monoclinic hafnium oxide, substitutional Co impurity at the Hf site (Co_Hf), net spin 4 μB at charge +1 and 5 μB at charge 0, in a metastable form at charge +1
functional: HISS
remark: the same atoms are lower as another defect; may be a broken-symmetry spin state; the host also self-traps holes; such values missed their lab check
vertical hole photoionization energy of the defect in charge state +1: 2.25 eV